{"compound": "Ti4ZnGa3", "space_group": "Fmmm", "method": "DFT (r2SCAN)", "real permittivity ε′ at 633 nm": 2.4, "absorptive part ε_2 of the complex permittivity for 633 nm light": 17}
{"compound": "K3LiSi4", "space_group": "Pnma", "method": "DFT (r2SCAN)", "modulus of elasticity in shear [GPa]": 8.0, "E-modulus [GPa]": 21.3, "Poisson's ratio": 0.32, "crystal density [g cm⁻³]": 1.72, "inverse volume compressibility [GPa]": 19.9, "universal anisotropic index": 0.83}